{"compound": "HfHSeBr", "space_group": "R3m", "method": "r²SCAN+rVV10 shifted to the HSE06 gap", "refractive index extrapolated to infinite wavelength": 2.66, "ε∞": 7.05, "n at 589 nm": 2.86, "optical anisotropy Δn in the long-wavelength limit": 0.208, "birefringence value (Δn) at λ = 589 nm": 0.303, "νd": 9.2}
{"compound": "barium hexafluorozirconate", "space_group": "R3̄", "method": "r²SCAN shifted to the HSE06 gap", "refractive index extrapolated to infinite wavelength": 1.55, "ε∞": 2.39, "n at 589 nm": 1.56, "optical anisotropy Δn in the long-wavelength limit": 0.034, "birefringence value (Δn) at λ = 589 nm": 0.035, "νd": 85}
{"compound": "Cd₂PCl", "space_group": "I4̄2d", "method": "r²SCAN+rVV10 shifted to the HSE06 gap", "refractive index extrapolated to infinite wavelength": 2.36, "ε∞": 5.59, "n at 589 nm": 2.71, "optical anisotropy Δn in the long-wavelength limit": 0.108, "birefringence value (Δn) at λ = 589 nm": 0.100, "direct absorption onset at α = 1 μm⁻¹ [eV]": 2.07}
{"compound": "FeYF₅", "space_group": "C2/c", "method": "r²SCAN+U shifted to the HSE06 gap", "refractive index extrapolated to infinite wavelength": 1.48, "ε∞": 2.18, "n at 589 nm": 1.49, "optical anisotropy Δn in the long-wavelength limit": 0.011, "birefringence value (Δn) at λ = 589 nm": 0.012, "νd": 73}